With r²SCAN-D4//ωB97X-D3(BJ), we obtain for the gas-phase dissociative ionization e⁻ + InCl(NH2) → In(NH2)⁺ + Cl + 2 e⁻ (remark: not checked against measurements) a thermochemical threshold Eth(0 K) of 10.33 eV.